First-principles data

Crystal; Space group; System; Theory; Remark; Result
SrTiO3 (perovskite, 8 f.u.) with Al-for-Ti substitution (×1) and interstitial H (×1); -; energetically preferred among sampled configurations, mechanically free, P1 structure; DD-PBE0 on r2SCAN+rVV10 geometries; not checked against measurements; computed band gap 3.36 eV
an extra Au atom in amorphous W4N; -; relaxed from the largest voids, mean over sites; RPBE on r2SCAN geometries; "the same calculation in r2SCAN missed its lab check; a learned potential made the glass; some hops end in hardly any well; single hops understate the barrier to diffusion"; "barrier of the easiest single hop 1.98 eV; solution energy at the easiest hop's saddle (against bulk Au) 3.20 eV"
gaseous NbH3; -; name: niobium trihydride; PBE0-D3(BJ)//ωB97X-D3(BJ); not checked against measurements; anion vertical detachment energy 1.49 eV
OsSi; Pm-3m; Si on Os's site paired with one Os vacancy; RPBE; "not checked against measurements; its lowest form is 2 × Os vacancy plus Si interstitial"; binding energy (positive if they attract) (2 × Os vacancy and Si interstitial) 4.69 eV
C2H6(ads) → C2H5(ads) + H(ads) on HfN(100) with mixed Hf/N termination; -; -; RPBE//rev-vdW-DF2; "not checked against measurements; the program warned about an electronic state"; reaction energy (each species adsorbed separately) -0.12 eV
a-InGaZnO4 at a low density of 4.75 g/cm³; -; O atom (bonded to 2 In, 1 Ga and 1 Zn at 1.90 to 2.31 Å), pristine structure from quench run 4; DFT-r2SCAN; "such values missed their lab check; a learned potential made the glass"; "quadrupole coupling C_Q of ¹⁷O 2.88 MHz; field-gradient asymmetry η 0.82"
homogeneous gas-phase protolytic reaction between Rh(CH2CHCH2)(CO)2 and HCOOH producing Rh(HCOO)(CO)2 and CH3CHCH2; -; -; PW6B95-D3(BJ)//ωB97X-D3(BJ); "the same calculation in ωB97M-V missed its lab check on activation energies; part of the path wasn't followed, so the barrier may be higher"; activation enthalpy at 298 K (from separated reactants, singlet path) 69.6 kJ/mol
rutile TiO2 supercell (8 formula units) containing 1 oxygen vacancy and 2 Ga substituting for Ti; -; (101) film strained to lattice-match IrO2, minimum-energy configuration among those sampled, P1 space group; DD-PBE0 on r2SCAN+rVV10 geometries; "not checked against measurements; for one orientation of the dopants"; computed band gap 3.55 eV
F⁻ formation from gaseous GaF2(NH2) by electron-induced ion-pair dissociation, leaving GaF(NH2)⁺; -; -; ωB97M-V//ωB97X-D3(BJ); not checked against measurements; thermochemical threshold energy at 0 K 9.89 eV
amorphous indium-gallium oxide (3:1 In:Ga); -; "Ga atom (neighbours O at 1.80, 1.87 and 1.87 Å; nearest metal In at 3.04 Å; 1.69 Å from the defect) with the most spin in its sphere at an O vacancy (charge +1; the missing O was bonded to 1 In and 2 Ga; nearest metals Ga at 1.7 Å, In at 2.1 Å, Ga at 2.4 Å, Ga at 2.7 Å and Ga at 3.5 Å)"; LAK on r2SCAN geometries; "not checked against measurements; a learned potential made the glass; the isotropic part lacks core polarization; this form is never the stable one in HSE06"; "isotropic ⁶⁹Ga hyperfine coupling 1260 MHz; principal ⁶⁹Ga hyperfine value (smallest in size) 1195 MHz; principal ⁶⁹Ga hyperfine value (middle in size) 1198 MHz; principal ⁶⁹Ga hyperfine value (largest in size) 1386 MHz"
gas-phase silylation Rh(acac)(cod) + SiH4 → Rh(SiH3)(cod) + Hacac; -; Hacac: acetylacetone (enol), acac: acetylacetonate, cod: 1,5-cyclooctadiene; PW6B95-D3(BJ)//ωB97X-D3(BJ); not checked against measurements; transition-state enthalpy at 298 K (relative to the separated reactants, singlet path, step 2 of 2) 104.6 kJ/mol
a single Ru adatom on Mo(110); -; -; r2SCAN+rVV10; this method missed its lab check on barriers; hopping diffusion barrier in the easiest direction 0.725 eV
H2O/2OH defect from one additional water molecule in amorphous In-Ga-Zn-O (cation composition 3:1:2); -; at a site beside a void where it rests at charge 0 as two hydroxyls, with O bonded to Ga at 2.10 Å, In at 2.31 Å, In at 2.42 Å, and O bonded to Ga at 1.93 Å, In at 2.12 Å, Zn at 2.40 Å, Fermi level at the conduction band minimum, against water vapour; HSE06 (relaxed in HSE06); "a learned potential made the glass; not checked against measurements, and a related check on crystals missed; without dispersion; one site in one model; includes a lasting rearrangement of the glass"; formation energy (charge 0) -0.87 eV
isolated neutral Sc–Sr atom pair; -; b = 0 trajectory on the lowest electronic state found, as a function of relative translational energy; scalar-relativistic ωB97M-V; not checked against measurements; "distance of closest approach (at 1000 eV) 0.561 Å; distance of closest approach (at 3000 eV) 0.3857 Å"
Ge–O scission by HF(aq) + H3O⁺(aq) in the Ge(OH)3-OSiH3 cluster representing the oxide of SiGe; -; associative mechanism, 3 additional explicit waters, preformed etchant complex at 1 mol/L; ωB97M-V/C-PCM//B3LYP-D4; this method missed its lab check; "Gibbs energy barrier at 25 °C (largest rise from the reactants or any minimum reached first) 44.2 kJ/mol; log10 of the Eyring rate per bond in s⁻¹ (25 °C, 1 mol/L of preassociated etchant) 5.0"
surface-hydroxylated m-HfO2(-111) (2.3 OH_t and 2.3 OH_br per nm²); -; "C atom (in C6H18N3Zr; bonded to 3 H and N; one of 6 alike) of reacted Zr(NMe2)4 (split into C6H18N3Zr (on Hf and O) and C2H7N (with H from the slab, with no bond to the surface)), at a coverage of 0.76/nm²"; r2SCAN ΔSCF on r2SCAN+rVV10 geometries; "its lab check passed, but had no case like this; other products may be lower"; core-level C 1s binding energy (from the vacuum level of the adsorbate-free surface, calibrated to one measured line) 290.72 eV
bare TiN(100); -; "(1-ethyl-1,4-cyclohexadiene)(ethylbenzene)ruthenium adsorbed on a full inhibitor layer of butylphosphonic acid (bound by BuPO3H2 → PC4H10O3* + ½ H2; 5.6 per nm²), 1.78 nm² cell"; transition-state theory on optB88-vdW//r2SCAN+rVV10; "not checked against measurements; its electronic state is in doubt; with estimated vibrations"; log10 of the rate constant of molecular desorption in s⁻¹ (150 °C) 12.1
bare Rh(111); -; "surface Rh atom (bonded to 9 Rh, and to Ga of the adsorbate; level with the adsorbate-free surface's top heavy atom; one of 2 alike) beside reacted GaMe3 (split into CH3Ga (on Rh) and 2 × CH3 (on Rh)), coverage 1.01 per nm²"; r2SCAN+rVV10; other products may be lower; "shortest bond length Rh-Rh 2.65 Å; longest bond length Rh-Rh 2.77 Å; bond length Rh-Ga (to the adsorbate) 2.42 Å"
Hf(NEtMe)4 adsorbed on bare Ru(0001); -; not dissociated, surface concentration 0.63E14 cm-2; r2SCAN+rVV10; this method missed its lab check; adsorption energy (negative if bound) -4.03 eV
the gas-phase dissociative ionization e⁻ + Mn(CO)3 → Mn(CO)2⁺ + CO + 2 e⁻; -; -; ωB97M-V//ωB97X-D3(BJ); "not checked against measurements; unsure, as CCSD(T) disagrees"; thermochemical threshold energy at 0 K 7.05 eV
Ag2Lu; No. 139; r2SCAN-optimized geometry; LAK; -; mean Fermi velocity 8.36 ×10⁵ m/s
gas-phase dipolar dissociation e⁻ + RhS → Rh⁺ + S⁻ + e⁻; -; -; r2SCAN-D4//ωB97X-D3(BJ); "not checked against measurements; an atom's spin-orbit lowering may be too small"; thermochemical threshold energy at 0 K 9.38 eV
the transition state of the gas-phase protolysis CoCp2 + HI → CoCpI + CpH; -; doublet path, step 1 of 2; ωB97X-D3(BJ); -; "magnitude of the imaginary frequency 886 cm-1; total Hirshfeld charge on the first reactant's atoms 0.37 e; net spin population on the first reactant's atoms 0.92"
transfer of one H atom from adsorbed cyclo[CH2CH2CH2CH2CH2] to the surface, giving cyclo[CH2CH2CH2CH2CH]*, on the aluminum-terminated (100) facet of RuAl; -; -; harmonic transition-state theory on r2SCAN+rVV10//rev-vdW-DF2; the same calculation in rev-vdW-DF2 missed its lab check on barriers; "log10 of the forward rate constant in s⁻¹ (200 °C) -0.1; log10 of the forward rate constant in s⁻¹ (300 °C) 1.9; log10 of the forward rate constant in s⁻¹ (400 °C) 3.3; log10 of the backward rate constant in s⁻¹ (300 °C, per site at unit coverages) 4.0; log10 of the reaction probability per collision from the gas (300 °C) -10.4"